DFT results

H2 Rb1 Si1 (C2, No. 5) by HSE06 -> bulk modulus 9 GPa